{"compound": "bare Ru(0001)", "system": "tetrakis(dimethylamido)hafnium adsorbed on a full inhibitor layer of 2,2,6,6-tetramethyl-3,5-heptanedione (enol) (bound by Hthd → C11H19O2* + ½ H2; 1.9 per nm²), less one molecule per cell,, 1.57 nm² cell", "method": "r2SCAN+rVV10", "d(H_ads–Ru_surf), shortest [Å]": 2.01, "Hf height of the precursor above the pristine layer's top heavy atom [Å]": 0.3, "net Bader charge of the adsorbed molecule [e]": 0.06}
{"compound": "TiN(111), with a full layer of O in the places of the next N, and H on one O in three, carrying the product of O-H* + RuO4 → O* and (RuO4·H)*", "system": "H2 adsorbed, 0.93 nm² cell", "method": "r2SCAN+rVV10", "remark": "a structure isn't fully relaxed; includes a rearrangement of the surface; the adsorbed molecule has a nearly broken bond; the reference surface relaxed to a lower form", "d(H_ads–Ru_surf), shortest [Å]": 1.65, "maximum H–H bond elongation in the adsorbed molecule relative to the free molecule [%]": 28, "net Bader charge of the adsorbed molecule [e]": -0.02}